Compound, Space group, Case, Theory, Remark, Result, measured
tetragonal zirconium titanium carbide Zr₂TiC₃, I4/mmm, "neutral interstitial hydrogen atom, simulation box of 30 atoms", SCAN+rVV10, -, average DOS within approximately ±0.4 eV of the Fermi level 0.155 states/eV per atom, -
monoclinic Ba₆FO₅, C2/m, -, r2SCAN meta-GGA, -, average volume per atom 21.2 Å³ per atom, -
triclinic CuC₃NH₄I, P1̄, "2D slab, 1-layer slab", SOGGA, -, IP 4.26 eV, -
tetragonal tantalum boride Ta₃B₂, P4/mbm, "substitutional phosphorus impurity at the boron site, substitution level 1/12", DFT (PBEsol), -, ΔE_sub -0.29 eV, -
orthorhombic yttrium scandium nitride YSc₂N₃, Pmmn, "(100) slab, 8.1 Å slab", DFT (PBEsol), -, surface energy per unit area 2.73 J m-2, -
orthorhombic TaPd₃ intermetallic, Pmmn, -, EAM (force field), without LO-TO splitting, top zone-centre optical mode 201 1/cm, -
monoclinic ordered MoP₀.₇₅As₁.₂₅, Cm, "substitutional germanium impurity at the arsenic site (site 3 of 5), substitution level 1/15", rev-vdW-DF2, -, average DOS within approximately ±0.4 eV of the Fermi level 0.347 states/eV per atom, -
orthorhombic FeAl₆ intermetallic, Cmcm, "substitutional arsenic impurity at the aluminum site (site 3 of 3), substitution level 1/24", r2SCAN+rVV10, -, ΔE_sub 1.14 eV, -
tetragonal Sc₂PdAg intermetallic, P4/mmm, "neutral antisite scandium on the silver sublattice, simulation box of 32 atoms", r2SCAN meta-GGA, -, average outward breathing displacement of the defect's nearest neighbours 0.086 Å; max. displacement of host atoms 0.178 Å, -
orthorhombic MnO₈Sb₂V, Cmmm, -, SevenNet-l3i5 (machine-learned potential), -, "VRH shear modulus G 70.22 GPa; Hill Young's modulus EH 184.6 GPa; Poisson's ratio (Hill) 0.314; speed of sound (longitudinal, polycrystalline) 6.768 km s⁻¹; shear sound speed (polycrystalline) 3.524 km s⁻¹; θD from elastic constants 517.4 K", -
orthorhombic lanthanum platinum arsenide La₂PtAs, Cmcm, "(010) slab, 11.8 Å slab", r2SCAN meta-GGA, -, average DOS within approximately ±0.2 eV of the Fermi level 0.555 states/eV per atom, -
orthorhombic silver zinc iodide Ag₂ZnI₄, Pmn2₁, "substitutional gallium impurity at the zinc site, substitution level 1/4", r2SCAN+D4, -, cell spin magnetic moment 1 Bohr magnetons; highest spin moment of any atom 0.281 Bohr magnetons, -
AsO₂, -, "substitutional bromine impurity at the oxygen site (site 1 of 3) in a sheet, substitution level 1/16", LAK, doubtful, IP 6.79 eV, -
DyCu2Si2, I4/mmm, -, HSE06 hybrid DFT, -, average DOS within approximately ±0.2 eV of the Fermi level 0.879 states/eV per atom; spin polarization ratio near the Fermi energy -75.47 %; highest spin moment of any atom 4.750 Bohr magnetons, ordered moment = 8.3 μB (for Dy)
trigonal ordered Mg₀.₅Zn₁.₅Y, P3̄m1, "substitutional lanthanum impurity at the yttrium site (site 3 of 3), substitution level 1/12", r2SCAN meta-GGA, -, average DOS within approximately ±0.4 eV of the Fermi level 0.476 states/eV per atom, -
trigonal calcium ruthenium iron oxide Ca₃RuFe₂O₉, P3̄m1, -, OFR2, -, average DOS within approximately ±0.4 eV of the Fermi level 0.336 states/eV per atom; spin polarization ratio near the Fermi energy 13.74 %; highest spin moment of any atom 2.960 Bohr magnetons, -
rhombohedral mercury zinc sulfide HgZn₂S₃, R3m, "(112̄0) slab, 3.9 Å slab", DFT (PBEsol), -, surface energy per unit area 0.28 J m-2, -
tetragonal RhAg₃Zn₄ intermetallic, P4/mmm, "neutral antisite zinc on the silver sublattice (14-fold site), 32-atom supercell, elemental reference states", mBEEF, doubtful: it includes the strain energy of another functional's geometry, defect formation energy 0.12 eV, -
monoclinic yttrium aluminum oxide YAl₃O₆, C2/c, "(100) slab, 9.6 Å slab", WC, -, electron affinity 2.40 eV, -
RuCoNi6Si8, Pm, "Al substituting for Si (site 7 of 8), 1 in 16", r2SCAN+rVV10, -, average DOS within approximately ±0.4 eV of the Fermi level 0.260 states/eV per atom, -
Ni, Fm-3m, "(111) surface, 8.0 Å film", r2SCAN meta-GGA, -, electron work function 4.91 eV, work function = 5.2 eV ((111) face)
rhombohedral PtNi₃ intermetallic, R3̄m, "(112̄0) slab, 6.5 Å slab", BEEF-vdW, doubtful: it includes the strain energy of another functional's geometry, surface energy per unit area 1.95 J m-2, -
cubic YPtAuIn intermetallic, F4̄3m, "substitutional silver impurity at the gold site, substitution level 1/8", r2SCAN meta-GGA, -, ΔE_sub 0.55 eV, -
trigonal S₃Se₅Ta₂W₂, P3m1, -, r2SCAN+rVV10, -, average DOS within approximately ±0.4 eV of the Fermi level 0.329 states/eV per atom, -